| Formula | Space group | Functional | Remark | Maximum on-site magnetic moment [μB] | Magnetisation μ_0M [T] | Magnitude of the spin polarization at the Fermi level [%] | Energy by which FM order is favored over the best competing order [meV per magnetic atom] |
|---|---|---|---|---|---|---|---|
| tetragonal CoFeN | P4mm | DFT-r2SCAN | the magnetic order is undecided | 2.83 | 0.00 | 0.0 | -4 |
| orthorhombic K7Ni4S2Cl6 | Cmmm | DFT-r2SCAN | the magnetic order is undecided | 0.67 | 0.06 | 33 | 0.0 |